Q: What does SOGGA give for Ni at the Zn position in zinc(II) oxide [F-43m] (1 in every 27 substituted) (remark: doubtful: it includes the strain energy of another functional's geometry)?
A: The substitution energy E_sub is 2.44 eV.

Task: estimate the HSE06 result for Li at the Ni position (site 1 of 2) in Ni3Au [I4/mmm] (16.7% Li doping) (remark: doubtful: the cell isn't fully relaxed).
Answer: density of states within about 0.4 eV of the Fermi energy 0.237 states/eV per atom, spin polarization near the Fermi level -4.75 %, cell spin magnetic moment 4.894 Bohr magnetons and maximum atom-resolved spin moment 1.028 Bohr magnetons

Q: What does PBEsol give for Ba2Sn2S5O [I4/mmm] (remark: doubtful: the cell and its end members may not have kept one structure)?
A: The mixing enthalpy with respect to Pm-3m BaSnO3 and Pm-3m BaSnS3 is 32.41 meV per atom.

Q: What does PBEsol give for W at the Hf position (14-fold site) in Hf2NiCu3Al2 [P3m1] (1 in every 8 substituted)?
A: The density of states within about 0.4 eV of the Fermi energy is 0.421 states/eV per atom.